Calculated properties

| crystal | system | functional | remark | total energy relative to the ferroelectric orthorhombic phase (Pca21) [meV per formula unit] |
|---|---|---|---|---|
| P42/nmc-phase Hf0.5Zr0.5O2 with 3.12% La and 3.12% Sc cation substitution, compensated by vacancies on 1.56% of the O sites | stress-free, one quasi-random Hf15Zr15LaScO63 cell | HSE06 on r2SCAN+rVV10 geometries | the same calculation in r2SCAN+rVV10 missed its lab check; the tetragonal cell is distorted, and is tetragonal only on average | 21.4 |